Within LAK ΔSCF on r2SCAN geometries, an O atom (neighbours Ga at 1.86 Å (which has 4 O), In at 2.24 Å (5 O), In at 2.26 Å (7 O), In at 2.32 Å (5 O)) in amorphous oxide with a metal composition of In:Ga:Zn = 3:2:1 (no defects, quench #6) (remark: not checked against measurements; a learned potential made the glass) is found to have an O 1s XPS binding energy shift vs. the mean over O atoms in the defect-free film of -0.03 eV. Within r2SCAN ΔSCF, an O atom (of a hydroxyl; neighbours Ga at 1.92 Å (which has 4 O), Ga at 2.17 Å (5 O), In at 2.37 Å (6 O); H at 0.994 Å; 0.99 Å from the defect) at interstitial H (charge +1; as a hydroxyl; nearest metals Ga at 2.2 Å, Ga at 2.5 Å, In at 2.7 Å, In at 2.8 Å and Ga at 2.8 Å) in amorphous In-Ga oxide (In:Ga = 2:1) (remark: a learned potential made the glass; without the cell's charged background, about 0.2 eV higher per unit of positive charge) is found to have an O 1s XPS binding energy shift vs. the mean over O atoms in the defect-free film of 1.64 eV. An O atom (of a hydroxyl; neighbours Zn at 2.02 Å (which has 4 O), Zn at 2.09 Å (4 O), In at 2.33 Å (6 O); H at 0.967 Å; 0.97 Å from the defect) at interstitial H (charge +1; as a hydroxyl; nearest metals Zn at 2.4 Å, Zn at 2.5 Å, Zn at 2.5 Å, In at 2.8 Å and Zn at 2.9 Å) in amorphous ternary oxide containing indium and zinc in a mole ratio of 2 to 1 was studied in HSE06 ΔSCF on r2SCAN geometries (remark: a learned potential made the glass; without the cell's charged background, about 0.2 eV higher per unit of positive charge), where its O 1s XPS binding energy shift vs. the mean over O atoms in the defect-free film equals 2.03 eV. Within LAK ΔSCF on r2SCAN geometries, an O atom (neighbours Zn at 2.02 Å (which has 4 O), In at 2.16 Å (5 O), In at 2.16 Å (6 O), In at 2.39 Å (7 O)) in amorphous oxide with a metal composition of In:Ga:Zn = 4:1:1 (no defects, quench #6) (remark: not checked against measurements; a learned potential made the glass) is found to have an O 1s XPS binding energy shift vs. the mean over O atoms in the defect-free film of -0.27 eV. Within r2SCAN ΔSCF, an O atom (neighbours Ga at 1.86 Å (which has 5 O), Ga at 1.92 Å (6 O), Ga at 1.95 Å (5 O)) in am-Ga2O3 (no defects, quench #7) (remark: not checked against measurements; a learned potential made the glass) is found to have an O 1s XPS binding energy shift vs. the mean over O atoms in the defect-free film of -0.99 eV. Within r2SCAN ΔSCF, an O atom (of a hydroxyl; neighbours Ga at 1.86 Å (which has 4 O), In at 2.26 Å (5 O); H at 0.986 Å; 0.99 Å from the defect) at interstitial H (charge -1; as a hydroxyl; nearest metals Ga at 2.4 Å, In at 2.7 Å, Ga at 2.8 Å, Ga at 3.1 Å and Ga at 3.2 Å) in amorphous ternary oxide containing indium and gallium in a mole ratio of 1 to 2 (remark: a learned potential made the glass; metals trap two of the electrons, and in HSE06 such forms are almost never as stable as charge +1; includes a lasting rearrangement of the glass; without the cell's charged background, about 0.2 eV higher per unit of positive charge) is found to have an O 1s XPS binding energy shift vs. the mean over O atoms in the defect-free film of 0.66 eV. Within HSE06 ΔSCF on r2SCAN geometries, Ti at the Hf position adjacent to Y at the Hf position in HfSiO4 (I41/amd, no. 141) (charge -1, atom: O with 1 Si at 1.61 Å, 1 Ti at 2.09 Å and 1 Y at 2.22 Å, 2.1 Å from the defect) (remark: such values missed their lab check) is found to have a change in oxygen 1s binding energy from its perfect-crystal value of -0.73 eV. An O atom (bonded to 2 Al at 1.68 to 1.72 Å with an angle of 116°; 0.0 Å from the defect's centre; 1.5 Å into the amorphous Al2O3 from the interface) at an O dangling bond (backed by two Al) (charge -1; 1.5 Å into the amorphous Al2O3 from the interface) in a stack of a-Al2O3/1L-WSe2 heterostructure was studied in PBEsol ΔSCF on HSE06+D3(BJ) geometries (remark: atoms' shifts narrowly missed their lab check; one small model of the interface), where its O 1s core-electron binding energy shift (ΔCEBE), zeroed at the interior average of the amorphous Al2O3 film without the defect equals -1.81 eV, its O 1s initial-state shift with respect to the average binding energy in the interior of the amorphous Al2O3 without the defect equals -1.55 eV and its final-state relaxation component of the oxygen 1s photoemission shift from the average line inside the amorphous Al2O3 before the defect is introduced equals -0.26 eV. Within LAK ΔSCF on r2SCAN geometries, an O atom (of a hydroxyl; neighbours Ga at 1.93 Å (which has 4 O), In at 2.21 Å (5 O); H at 0.974 Å; 0.97 Å from the defect) at interstitial H (charge +1; as a hydroxyl; nearest metals Ga at 2.4 Å, Ga at 2.6 Å, In at 2.6 Å, Zn at 2.8 Å and In at 3.3 Å) in amorphous In-Ga-Zn oxide (In:Ga:Zn = 1:4:1) (remark: a learned potential made the glass; includes a lasting rearrangement of the glass; without the cell's charged background, about 0.2 eV higher per unit of positive charge) is found to have an O 1s XPS binding energy shift vs. the mean over O atoms in the defect-free film of 1.72 eV. Within HSE06 ΔSCF on r2SCAN geometries, N at the O position adjacent to Zr at the La position in hexagonal La2O3 (P-3m1, no. 164) (charge -2, on the O site with 6 La at 2.73 Å, atom: O with 3 La at 2.40 to 2.56 Å and 1 Zr at 2.41 Å, 2.4 Å from the defect) (remark: such values missed their lab check) is found to have an oxygen 1s core-electron binding energy minus its value at the same site in the defect-free lattice of -0.51 eV and an O 1s core-level binding energy shift relative to the average over O sites in the perfect crystal of -0.38 eV. Within r2SCAN ΔSCF on HSE06 geometries, an O atom (bonded to 2 Zr at 2.01 to 2.25 Å and 1 Hf at 2.08 Å; 2.4 Å from the defect's centre; 3.1 Å into the orthorhombic Hf0.5Zr0.5O2 from the interface) at an O vacancy (charge +2; 4.5 Å into the orthorhombic Hf0.5Zr0.5O2 from the interface) in a stack of orthorhombic Hf0.5Zr0.5O2(100) on amorphous SiO2 (remark: atoms' shifts narrowly missed their lab check; one small model of the interface; the alloy is an ordered stand-in; includes a wider rearrangement of the stack) is found to have an O 1s CLS vs. the same atom with the defect absent of 0.74 eV. Within HSE06 ΔSCF on r2SCAN+rVV10 geometries, an O atom (in CH3O3S; bonded to S) of the adsorbed product of the step OH* + MeSO3H → O3SMe* + H2O on hydroxylated anatase TiO2(001), with 4.7 terminal OH per nm² (coverage 0.78 per nm²) (remark: not checked against measurements; the real surface's full reconstruction is left out; the product may have lower forms) is found to have a core-level shift (CLS) of O 1s with respect to O bound to S in the free methanesulfonic acid molecule of -0.92 eV. Within r2SCAN ΔSCF on r2SCAN+rVV10 geometries, an O atom (in Cl2H2O2V; bonded to H and V; accepting an H bond from O; one of 2 alike) of the adsorbed product of the step O-VOCl2* + H2O → O-VCl2(OH)2* (earlier: VOCl3 binds at O-H and loses Cl as HCl) on α-cristobalite SiO2(101) with 4.9 single silanols per nm² (coverage 0.61 per nm²) (remark: not checked against measurements; the product may have lower forms) is found to have a chemical shift ΔEb of the oxygen 1s binding energy relative to oxygen bonded to vanadium in VOCl3 vapour of -1.00 eV, a ΔBE_initial(O 1s) vs. O bonded to V in VOCl3(g) of -0.82 eV and a final-state relaxation contribution to the O 1s chemical shift from oxygen bonded to vanadium in the free VOCl3 molecule of -0.18 eV. An O atom (bonded to H and C; donating an H bond to N) of intact adsorbed HCOOH on bare GaN(10-10) (coverage 1.01 per nm²) was studied in HSE06 ΔSCF on r2SCAN+rVV10 geometries (remark: not checked against measurements; at best metastable, as a reacted form is lower), where its O 1s binding energy shift relative to O bonded to H and C in gas-phase HCOOH equals -3.93 eV. Within LAK ΔSCF on r2SCAN geometries, an O atom (neighbours Zn at 1.88 Å (which has 4 O), Zn at 2.01 Å (4 O), In at 2.17 Å (4 O), In at 2.38 Å (4 O); 2.62 Å from the defect) at an O vacancy holding one H (charge -1; as H on metal; the missing O was bonded to 1 In, 1 Ga and 2 Zn; nearest metals Ga at 1.9 Å, Zn at 2.1 Å, In at 2.4 Å, Zn at 2.6 Å and In at 3.3 Å) in amorphous oxide with a metal composition of In:Ga:Zn = 1:1:4 (remark: not checked against measurements; a learned potential made the glass; it may ionize in a larger cell; metals trap two of the electrons, and in HSE06 such forms are almost never as stable as charge +1; without the cell's charged background, about 0.2 eV higher per unit of positive charge) is found to have an O 1s XPS binding energy shift vs. the mean over O atoms in the defect-free film of -0.64 eV. Within PBEsol ΔSCF on r2SCAN geometries, an O atom (bonded to 1 Si at 1.57 Å and 1 La at 2.24 Å with an angle of 120°; bonded to the added La; 3.5 Å into the amorphous SiO2 from the electrode's outer plane) at La on Si's site (3.9 Å into the amorphous SiO2 from the electrode's outer plane) in a stack of Mo(110)/a-SiO2/Mo(110) MIM structure with 1.8 added oxygen atoms per nm² (remark: atoms' shifts narrowly missed their lab check; one small model of the interface; the stack has a lower, rebuilt form; includes a wider rearrangement of the stack; atoms move off their sites) is found to have an O 1s CLS vs. the same atom with the defect absent of -2.33 eV, an O 1s ΔBE, initial-state part (with defect minus without, same atom) of -1.77 eV and a final-state contribution to the O 1s core-level shift relative to the same atom without the defect of -0.56 eV. Within r2SCAN ΔSCF on HSE06 geometries, an O atom (bonded to 3 Zr at 2.07 to 2.23 Å; 3.2 Å from the defect's centre; 5.9 Å into the amorphous ZrO2 from the other interface) at an O vacancy (charge 0; 5.7 Å into the amorphous ZrO2 from the interface) in a stack of amorphous ZrO2 on an amorphous Al2O3 substrate (remark: atoms' shifts narrowly missed their lab check; one small model of the interface; includes a wider rearrangement of the stack) is found to have an O 1s CLS vs. the same atom with the defect absent of 0.05 eV. Within r2SCAN ΔSCF, an O atom (bonded to 3 Hf at 1.99 to 2.31 Å; 2.7 Å from the defect's centre; 4.0 Å into the amorphous HfO2 from the electrode's outer plane) at interstitial O (1.9 Å into the amorphous HfO2 from the electrode's outer plane) in a stack of TiN(001)/a-HfO2/TiN(001) stack (remark: atoms' shifts narrowly missed their lab check; one small model of the interface; the stack has a lower, rebuilt form; includes a wider rearrangement of the stack; atoms move off their sites; the shift's zero is unsure by a few tenths of an eV) is found to have an O 1s XPS chemical shift from the mean binding energy 3–5.5 Å from the metal electrode in defect-free amorphous HfO2 of -0.68 eV. An O atom (bonded to 2 Si at 1.61 Å with an angle of 140°; 3.8 Å from the defect's centre; 3.5 Å into the amorphous SiO2 from the interface) at a Si dangling bond (backed by three Si, a centre of the Pb family) with added F (charge 0; 0.3 Å into the Si0.75Ge0.25 from the interface) in a stack of SiO2 on Si0.75Ge0.25(110) strained to Si was studied in HSE06 ΔSCF (remark: atoms' shifts narrowly missed their lab check; one small model of the interface), where its O 1s CLS vs. the same atom with the defect absent equals -0.08 eV. Within r2SCAN ΔSCF, an O atom (of a hydroxyl; neighbours Zn at 1.99 Å (which has 4 O), Zn at 2.13 Å (4 O), Zn at 2.16 Å (5 O); H at 0.987 Å; 0.99 Å from the defect) at interstitial H (charge +1; as a hydroxyl; nearest metals Zn at 2.3 Å, Zn at 2.5 Å, Zn at 2.5 Å, Zn at 2.6 Å and Ga at 2.8 Å) in amorphous oxide with a metal composition of In:Ga:Zn = 2:1:3 (remark: a learned potential made the glass; without the cell's charged background, about 0.2 eV higher per unit of positive charge) is found to have an O 1s XPS binding energy shift vs. the mean over O atoms in the defect-free film of 1.44 eV. The mean line of the regular O atoms inside the amorphous SiO2 in a stack of β-phase Ga2O3(001) with an amorphous SiO2 overlayer was studied in r2SCAN ΔSCF on HSE06 geometries (remark: one small model of the interface; includes this model's interface dipole), where its ΔBE of O 1s (reference: mean line inside β-Ga2O3) equals 0.89 eV. Within HSE06 ΔSCF on r2SCAN geometries, an O atom (of a hydroxyl; neighbours In at 2.10 Å (which has 5 O), In at 2.27 Å (6 O); H at 0.981 Å; 0.98 Å from the defect) at interstitial H (charge +1; as a hydroxyl; nearest metals In at 2.6 Å, In at 2.6 Å, In at 2.6 Å, In at 2.7 Å and In at 2.8 Å) in am-In2O3 (remark: a learned potential made the glass; without the cell's charged background, about 0.2 eV higher per unit of positive charge) is found to have an O 1s XPS binding energy shift vs. the mean over O atoms in the defect-free film of 1.25 eV. Within r2SCAN ΔSCF on HSE06 geometries, an O atom (bonded to 1 Si at 1.60 Å and 1 Ga at 1.83 Å with an angle of 126°; 5.1 Å from the defect's centre; 0.9 Å into the amorphous SiO2 from the interface) at an N vacancy (charge -1; 3.4 Å into the GaN from the interface) in a stack of SiO2/GaN(1-100) interface (remark: atoms' shifts narrowly missed their lab check; one small model of the interface) is found to have an O 1s core-electron binding energy shift (ΔCEBE), zeroed at the interior average of the amorphous SiO2 film without the defect of -1.73 eV. Within HSE06 ΔSCF, an O atom (bonded to 3 Al at 1.76 to 2.04 Å; 1.7 Å from the defect's centre; 3.5 Å into the amorphous Al2O3 from the interface) at an O vacancy (charge +2; 1.9 Å into the amorphous Al2O3 from the interface) in a stack of β-phase Ga2O3(-201) with an amorphous Al2O3 overlayer (remark: atoms' shifts narrowly missed their lab check; one small model of the interface; the glass has partly ordered; includes this model's interface dipole) is found to have an O 1s CLS vs. the mean O 1s line in pristine β-Ga2O3 of 1.03 eV.